DFT results

Formula  Case  Functional  Remark  Result
two-dimensional NbOBr2 monolayer with the NbOI2-type lattice  at +4% biaxial strain, relaxed from a polar start  r²SCAN+rVV10  not checked against measurements  min. Nb-O bond length (Nb CN 6) 1.78 Å; longest Nb–O contact around Nb in 6-fold coordination 2.25 Å; min. Nb-Br bond length (Nb CN 6) 2.59 Å; longest Nb–Br contact around Nb in 6-fold coordination 2.71 Å
gaseous [Nb(OMe)5]2  -  PBE0-D3(BJ)  -  shortest Nb–O bond distance between the central atom and a ligand 1.886 Å; longest Nb-O bond length, centre to ligand 2.158 Å; IAO atomic charge at the Nb centre 1.80 e; Q_Bader of the central Nb 2.91 e; separation of the two central atoms 3.482 Å
gaseous NbO2Br⁺  doublet, cation of: bromodioxoniobium  ωB97X-D3(BJ)  -  shortest distance from the central niobium atom to a ligand oxygen atom 1.657 Å; longest Nb–O distance from the central atom to a ligand 1.840 Å; Nb–Br interatomic distance 2.359 Å; ∠Br–Nb–O 109 °; O–Nb–O angle 99 °